Calculations on a free-standing (111) film of 5 cation layers cut from cubic (Fm-3m) ZrO2 (with 2 H2O taken up on each face per 45 Å² cell) with r2SCAN+rVV10 (remark: not checked against measurements; the film left that phase as it relaxed, and what it became depends on the search; sensitive to the arrangement of H) yield a mean bond length of OH bound to 3 cations (at the face with the lower vacuum level) of 2.41 Å, a mean Bader charge of OH bound to 3 cations (at the face with the lower vacuum level) of -0.72 e, a mean bond length of H2O bound to 1 cation (at the face with the lower vacuum level) of 2.33 Å and a mean Bader charge of H2O bound to 1 cation (at the face with the lower vacuum level) of 0.02 e.